Simulation summary

Calculations on an O atom (bonded to 2 Si at 1.61 to 1.63 Å with an angle of 140°; 1.9 Å from the defect's centre; 0.3 Å into the amorphous SiO2 from the interface) at an O vacancy with added H (charge +1; 1.3 Å into the Si from the interface) in a stack of SiO2-covered Si(001) (model #2) with HSE06 ΔSCF (remark: atoms' shifts narrowly missed their lab check; one small model of the interface) yield an O 1s BE shift vs. the same atom without the defect of 0.74 eV. Calculations on the etch step HCl(g) → Cl (on 2 Ru) + H (on 2 Ru) (HCl breaking its H-Cl bond) on bare RuAl(110) (1.00 nm² cell) with r2SCAN+rVV10 (remark: not checked against measurements; no saddle was found; r2SCAN+rVV10's magnetism here may be an artefact; the barrier from the intact adsorbed state is unknown) yield a forward activation energy, relative to the initial state (IS) of 0.00 eV. With DFT-LDA, we obtain for the P21/c monoclinic phase of Hf0.5Zr0.5O2 with Ga dopants at 6.25% of cation sites and charge-neutralizing O vacancies at 1.56% of sites (clamped to the polar phase's (001) plane at -1% biaxial strain, in its own lowest orientation, one quasi-random Hf15Zr15Ga2O63 cell) (remark: not checked against measurements) a ΔE relative to the polar Pca2_1 film of -28.6 meV per formula unit. With HSE06 on r2SCAN geometries, we obtain for an In atom (neighbours O at 2.09, 2.13, 2.14, 2.15 and 2.24 Å; nearest metal Ga at 2.98 Å; 2.21 Å from the defect) at an O vacancy (charge +1; the missing O was bonded to 1 In and 2 Ga; nearest metals Ga at 1.7 Å, Ga at 2.2 Å, In at 2.2 Å, In at 3.2 Å and Ga at 3.2 Å) in indium gallium oxide (amorphous, 3 In per 1 Ga) (remark: not checked against measurements; a learned potential made the glass; this method's Ga and In couplings were 30 to 70% too small in two measured radicals; the isotropic part lacks core polarization; this form is never the stable one in HSE06) a ¹¹⁵In isotropic hyperfine coupling constant of 342 MHz, a smallest-magnitude eigenvalue of the In-115 hyperfine matrix of 304 MHz, a principal hyperfine parameter A_ii of ¹¹⁵In (second largest in magnitude) of 308 MHz and an A_max(¹¹⁵In) (hyperfine principal value of largest magnitude) of 415 MHz. Calculations on Nb3AsTe3 in P63/m (r2SCAN structure) with r2SCAN + spin-orbit coupling yield a resistivity–mean free path product for transport along a, constant-λ approximation of 101 ×10⁻¹⁶ Ω m², a c-axis ρ₀λ figure of merit in the constant-mean-free-path approximation of 29.1 ×10⁻¹⁶ Ω m² and a ratio λ/⟨σ⟩ of mean free path to direction-averaged conductivity (constant λ) of 55.5 ×10⁻¹⁶ Ω m². Calculations on the CTB on (111) in cubic InSb (indium antimonide) in No. 216 (a rotation twin, under 2% compressive biaxial strain in the plane) with PBEsol on r2SCAN geometries yield a change in electron potential energy across the fault in the direction of the cation face of -0.007 eV. With ωB97X-D3(BJ), we obtain for gaseous VBr2⁺ (triplet, cation of: vanadium dibromide) a Hirshfeld atomic charge of V of 0.75 e, a Hirshfeld partial charge on each bromine atom of 0.12 e, a V Hirshfeld spin population of 2.15 and a Hirshfeld N_α − N_β for each Br atom of -0.08. With PBE0-D3(BJ) on r2SCAN+rVV10 geometries, we obtain for the reaction Si-O + NH3 → Si-NH2 + H-O of one molecule with one Si-O bond in SiOₓ glass (x = 1.75, simulated as Si40O70) (at one 1.63 Å bond picked for a low transition state, with the attacked Si bonded to 4 O, and the leaving O to 2 Si at an angle of 140° to the bond) (remark: not checked against measurements; the glass is a bond-switching model) a reactant complex energy with respect to the isolated molecule and the empty glass of -0.60 eV. Calculations on a vacancy of Si next to interstitial H in zinc-blende SiGe in F-43m (an ordered alloy, charge -2, spin 1/2, about Cs symmetry, nucleus: Ge with 4 Si at 2.41 to 2.43 Å, 4.17 Å from the atom with the most spin, mean of 2 alike) with HSE (remark: the isotropic part lacks core polarization) yield an isotropic ⁷³Ge hyperfine constant of -11.4 MHz and an anisotropic ⁷³Ge hyperfine coupling constant b (A∥ = a + 2b) of -1.77 MHz. With optB88-vdW//rev-vdW-DF2, we obtain for the reaction Rh(hfac)(CO)2(g) + 3 (CH3)2NNH2(g) → Rh(s) + 3 CH3NCH2(g) + 3 HCN(g) + 4 CO(g) + 1/2 H2(g) + 6 HF(g) (hfac: hexafluoroacetylacetonate) (remark: this method missed its lab check, putting depositions too far uphill) a ΔE_el for the reaction of 5.26 eV, a free energy change of the reaction at 200 °C, 1 bar of each gas of -5.18 eV, a free energy change of the reaction at 300 °C, 1 bar of each gas of -7.11 eV and a free energy change of the reaction at 400 °C, 1 bar of each gas of -9.04 eV. With transition-state theory on r2SCAN+rVV10, we obtain for the reaction OH* + CF3C2H4SH → C3H4F3S* + H2O on a-Al2O3 with an OH site density of 7.2 sites/nm² (1.11 nm² cell, gas at 10 Pa) (remark: not checked against measurements; one patch of a glass that a learned potential made; the slab has a lower form) an Arrhenius desorption energy E_des of the gaseous product, T = 250 °C of 0.83 eV, a log10 of the pre-exponential factor for product desorption in s⁻¹ at 250 °C of 15.6 and a lg(k_des/s⁻¹) for gaseous product desorption, T = 250 °C of 7.6. Calculations on the gas-phase reaction AlH2(OtBu) → AlH + tBuOH with transition-state theory on ωB97M-V//PBE0-D3(BJ) (remark: not checked against measurements) yield a log10 k∞ (s⁻¹) at 200 °C of -19.1, a log10 k∞ (s⁻¹) at 300 °C of -13.4 and a log10 k∞ (s⁻¹) at 400 °C of -9.4. Calculations on a Zn atom (bonded to 4 O; 2.89 Å from the defect) at interstitial H (charge +1; as a hydroxyl; nearest metals In at 2.5 Å, In at 2.7 Å, In at 2.7 Å, Zn at 2.8 Å and Zn at 2.9 Å) in indium zinc oxide (amorphous, 1 In per 1 Zn) with LAK on r2SCAN geometries (remark: such values missed their lab check; a learned potential made the glass; includes a lasting rearrangement of the glass) yield a ⁶⁷Zn quadrupole coupling constant (C_Q) of -9.5 MHz. Calculations on SiHCH2CHCH2 adsorbed on Si-terminated PtSi(011) (axes b < a < c) with rev-vdW-DF2 (remark: this method missed its lab check) yield a formation energy w.r.t. CH4(g) + SiH4(g) + H2(g) of 1.15 eV. With rev-vdW-DF2//r2SCAN+rVV10, we obtain for the reaction HfCp2Cl2 → Hf(C5H5)2Cl* + Cl* (HfCp2Cl2 = dichlorobis(cyclopentadienyl)hafnium) at a full inhibitor layer of (dimethylamino)trimethylsilane (bound by SiMe3(NMe2) → SiC5H14N* + ½ H2; 1.9 per nm²) on bare Ru(0001) (1.57 nm² cell) (remark: not checked against measurements; a product has no bond to the surface, and might desorb; other bonds change too; the inhibitors move aside, over an unknown barrier) a ΔE, separated reactants → adsorbed products of 0.04 eV. Calculations on the gas-phase reaction cyclo[CH(SiCl3)CHCHCHCH] → cyclo[C(SiCl2)CHCHCHCH] + HCl with ωB97M(2)//PBE0-D3(BJ) (remark: the same calculation in ωB97M-V missed its lab check on main-group barriers; the saddle lies below the separated products) yield an Eyring activation enthalpy at 298 K (single step) of 298.2 kJ mol⁻¹.